[PBE0-D3(BJ) on r2SCAN+rVV10 geometries] amorphous-phase Hf2Si2O5N2, reaction Hf-O + NH3 → Hf-NH2 + H-O of one molecule with one Hf-O bond, for a single Hf–O bond of 2.03 Å chosen as representative, the attacked Hf having 5 O and 1 N nearest neighbours and the leaving O having 1 Si and 2 Hf, at 84° and 131° to the bond (remark: barely checked against measurements; a learned potential made the glass; other bonds change too; probably about 0.2 eV too low, to judge by coupled cluster on molecules; the search is unsure in glasses with a metal; the attacked bond doesn't fully break): ΔE‡ (relative to the separated gas molecule and glass) = 1.80 eV
[PBEsol on HSE06 geometries] monoclinic ZrO2 (P21/c), N on O's site next to N on O's site, charge +2, spin 1, on the O site with 3 Zr at a mean 2.09 Å and the O site with 3 Zr at a mean 2.09 Å, about C1 symmetry, nucleus: Zr with 6 O at 2.07 to 2.26 Å and 1 N at 2.28 Å, 2.28 Å from the atom with the most spin (remark: the ground state is unsure; the isotropic part lacks core polarization): Zr-91 spin-dipolar hyperfine constant A_dip (A∥ = A_iso + 2A_dip) = -4.24 MHz
[RPBE ΔSCF on r2SCAN+rVV10 geometries] clean (0001) surface of ruthenium, Ru atom (bonded to 5 C, and to 4 Ru of the surface) of intact adsorbed (benzene)(1,3-cyclohexadiene)ruthenium, adsorbed at a surface density of 0.99 × 10¹⁴ per cm² (remark: not checked against measurements; partly dissociated, with a bond stretched by over 18%; less sure for a transition metal in a compound): core-level Ru 3d5/2 binding-energy shift (relative to Ru bonded to 10 C in gaseous Ru(C6H6)(chd), after adding the adsorbate-free surface's work function) = -0.64 eV
[RPBE//rev-vdW-DF2] RhCl3* + H* → RhCl2* + HCl* on Al/Rh-terminated RhAl(110) with 11.9 H/nm² precoverage, surface cell area 1.01 nm² (remark: it may split as it lands; the layer rearranges into a higher form than its reference, and a lower one may exist): activation energy E_a (reference: reactants adsorbed separately) = 1.54 eV
[DD-r2SCAN] beta-Si3N4 (P63/m), C on Si's site next to a vacancy of N, on the N site with 3 Si neighbours at a mean 1.74 Å, net spin 1 μB at charge -2 and 0 μB at charge -3, in a metastable form at charge -2 (remark: it has rearranged away from the named sites; the same atoms are lower as another defect): ΔQ in the one-dimensional configuration coordinate diagram (-2/-3) = 1.73 amu^½ Å, largest shift in atomic position between the relaxed -2 and -3 charge states = 0.26 Å
[PBEsol + Kubo-Greenwood] amorphous solid Ta72Al18C10, melt-quenched, static structure (remark: the same calculation in r2SCAN missed its lab check on glasses; a learned potential made the glass): resistivity at 0 K = 156 μΩ·cm
[detailed balance with unit sticking on rev-vdW-DF2] EtCpH adsorbed on Al-terminated NiAl(100), EtCpH: 1-ethylcyclopentadiene (remark: this method missed its lab check on binding energies): log10 k_des(200 °C) in s⁻¹ = -9.6, log10 k_des(300 °C) in s⁻¹ = -4.5, log10 k_des(400 °C) in s⁻¹ = -1.0
[PBEsol at r2SCAN's lattice] zinc-blende GaAs, vacancy-silicon pair (V_Ga–Si_Ga), charge -2, Cs symmetry, local vibrational mode: the 2nd highest of 3: harmonic frequency calculated in the 64-atom host supercell with one k-point = 352 cm-1
[HSE06-D3(BJ)//r2SCAN+rVV10] H-Ge(100) surface (2×1, 1 H on each dimer atom), etch step (*Ge)2(*GeH)Ge(OH) + H2O(g) + NH3(g) → (*Ge)2Ge(OH)2 + *GeH2 + NH3(g) (H2O breaking the Ge-Ge dimer bond, with NH3 as the proton's relay), 1.28 nm² surface cell (remark: r2SCAN+rVV10 missed its lab check on barriers; a higher saddle may lie on the way; other bonds change too; the saddle covers only part of the step): reaction barrier measured from the adsorbed initial state = 1.04 eV, E(TS) − E(separated reactants) = 0.08 eV, activation energy of the reverse reaction starting from the adsorbed products = 0.73 eV
[ωB97M-V/SMD//B3LYP-D4] the intermediate in the aqueous oxidation of the Si-Ge bond of SiH(GeH3)(OH)-GeH3 (a cluster model of SiGe) by H2O2 with HCl, 3 further explicit waters, etchant at 1 mol/L, its parts already together, multistep oxidation; at this point: adduct: WBI of the Si–Ge bond to the leaving group = 0.97, IAO-derived charge of the silicon center = 0.69 e, IAO atomic charge on the departing Ge atom = 0.23 e
[HSE06 at r2SCAN's lattice] 4H-SiC (P63mc), Be on Si's site next to interstitial O, 4H polytype, charge -1, Cs symmetry, local vibrational mode: the 2nd highest of 4, mostly of atoms other than the defect's O and Be: harmonic frequency ω = 1025 cm-1
[r2SCAN ΔSCF on r2SCAN+rVV10 geometries] hydroxylated hexagonal La2O3(0001) (10.0 OH/nm²), surface O atom (bonded to H and 2 La, and to Al of the adsorbate; donating an H bond to O; 0.1 Å above the adsorbate-free surface's top heavy atom) beside the adsorbed product of the step O-H* + AlMe2(OiPr) → O-AlMe(OiPr)* + CH4, adsorbed at a surface density of 0.83 × 10¹⁴ per cm² (remark: its lab check passed, but had no case like this; one of several forms of this termination; the surface is metastable, as it has a lower form; the substrate's O line converged slowly; the product may have lower forms): initial-state term of ΔE_B(O 1s) relative to the substrate line = 1.58 eV